DFT results

Crystal, Space group, System, Theory, Remark, Result
AlN (P63mc) with Bi on 2.78% of the N sites (1.3×10²¹ cm⁻³), -, "periodic array of neutral dopants, at the undoped r2SCAN lattice, no spin-orbit coupling", HSE06 on r2SCAN geometries, not checked against measurements, "calculated average energy of the lowest dopant band in the gap above the VB edge 1.97 eV; calculated bottom of the lowest-lying impurity band within the bandgap, relative to the VBM 1.83 eV; calculated maximum energy of the lowest defect band in the gap above the valence band edge 2.50 eV; occupation of the lowest impurity band in the band gap 100 %; percentage of the lowest impurity band in the gap residing on Bi 46 %; projection onto Bi's neighbours of the lowest-lying in-gap impurity band 14 %"
diamond (carbon), -, "H at an interstitial site paired with Mg on a lattice site, charge +1, spin 1, about C3v symmetry", DD-PBE0 on HSE06 geometries, -, net unpaired spin on all carbon atoms combined 1.86 electrons; net unpaired spin on all hydrogen atoms combined 0.04 electrons; net unpaired spin on all magnesium atoms combined 0.10 electrons
wurtzite gallium mononitride, #186, "Zn-for-Ga substitution paired with an Al-for-Ga substitution, charge 0, spin 1/2, about C1 symmetry, nucleus: Ga with 4 N at 1.93 to 1.96 Å, 1.95 Å from the atom with the most spin, the highest in isotropic coupling's size of 3 such", DD-PBE0 on HSE06 geometries, the isotropic part lacks core polarization, ⁶⁹Ga isotropic hyperfine coupling -82.0 MHz; anisotropic part (A∥ − a_iso)/2 of the ⁶⁹Ga hyperfine interaction 1.68 MHz
bare Ru(0001), -, "N atom (bonded to C and Mo, and to Ru of the surface) of intact adsorbed Mo(NtBu)2(NMe2)2, coverage 0.63 per nm²", PBEsol ΔSCF on r2SCAN+rVV10 geometries, "not checked against measurements; partly dissociated, with a bond stretched by over 18%", "core-level N 1s binding-energy shift (relative to N bonded to C and Mo in gaseous Mo(NtBu)2(NMe2)2, after adding the adsorbate-free surface's work function) 0.19 eV"
"the intermediate in the aqueous cleavage of the Si-O bond of Si-OH at a corner of the cube Si8O12, whose other corners bear H (a cluster model of SiO2) by acid hydrolysis with H3O⁺", -, "3 further explicit waters, etchant at 1 mol/L, associative path; at this point: adduct", ωB97M-V/SMD//B3LYP-D4, -, Si-O WBO (bond to leaving group) 0.31; partial charge on the central Si from IAO population analysis 1.92 e; IAO partial charge of the leaving oxygen atom -0.70 e
CCHCH2O(a) → CCHCHO(a) + H(a) on the Pt(111) facet, -, -, rev-vdW-DF2, not checked against measurements, reaction energy at infinite separation of the adsorbed species -0.59 eV
alpha-quartz silicon(IV) oxide, -, "H at an interstitial site paired with a Zr-for-Si substitution, net spin 1 μB at charge 0 and 0 μB at charge -1, in a metastable form at charge 0", DFT-r2SCAN, "one charge is never the lowest (negative U); one vibration describes it poorly; such barriers missed their lab check, and real ones can be far lower", "classical electron capture barrier at charge 0 from the configuration coordinate diagram 0.09 eV; E_b (Marcus), electron capture, q = 0 0.12 eV; classical activation energy for hole capture at charge -1, from the CC diagram 0.57 eV; Marcus barrier for hole capture in charge state -1 0.06 eV"
diamond cubic elemental silicon, -, "F at an interstitial site paired with S on a lattice site, charge 0, C1 but nearly Cs symmetry, local vibrational mode: the only one, mainly a stretch of Si-F", PBEsol at r2SCAN's lattice, -, "ω_harm (64-site cell, 1 k-point) 749 1/cm"
CHOH adsorbed on Mo(321) precovered with 10.8 F per nm², -, 1.11 nm² cell, rev-vdW-DF2, this method missed its lab check on clean surfaces, "formation energy relative to CH4(g), H2O(g) and H2(g) 1.91 eV; change in adsorption energy relative to the clean surface (positive = weaker binding) 1.00 eV"
SiH3CH3 on Si-terminated tetragonal WSi2(112) in the presence of preadsorbed tungsten (18.5 × 10¹⁴ atoms/cm²), -, 1.24 nm² cell, optB88-vdW//rev-vdW-DF2, the same calculation in rev-vdW-DF2 missed its lab check on clean surfaces; an adsorbed state may be short-lived; it may split as it lands; the layer is metastable; it binds differently on the clean surface, change in adsorption energy relative to the clean surface (positive = weaker binding) -2.40 eV
vacuum-separated Hf0.5Zr0.5O2 (100) slab containing 8 cation planes and constructed from the tetragonal structure (space group P42/nmc), -, "indexed on a 3.6 × 3.6 × 5.2 Å cell, Hf and Zr in alternate planes, with 3 HCl taken up on each face per 37 Å² cell", one-shot HSE06 on r2SCAN+rVV10 orbitals and geometries, not checked against measurements; some molecules are loosely bound and turn easily; sensitive to the arrangement of H; the k-mesh can miss a band edge, mean ionization potential (IP) of the top and bottom surfaces 8.49 eV; χ (mean of both faces) 3.27 eV; calculated VBM–CBM gap (counting any surface states) 5.2 eV
bixbyite diindium trioxide, #206, "native O interstitial paired with a Hf-for-In substitution, charge 0, spin 1/2, on the In site with 6 O at a mean 2.19 Å, about C1 symmetry, nucleus: O with 1 Hf at 2.07 Å, 1 O at 2.09 Å and 2 In at 2.09 to 2.19 Å, 2.09 Å from the atom with the most spin", r2SCAN on HSE06 geometries, this charge is never the stable one; in a test radical the isotropic part was over 25% off the all-electron value, a_iso(¹⁷O) -91.6 MHz; A_dip(¹⁷O) (A∥ = A_iso + 2A_dip) -64.3 MHz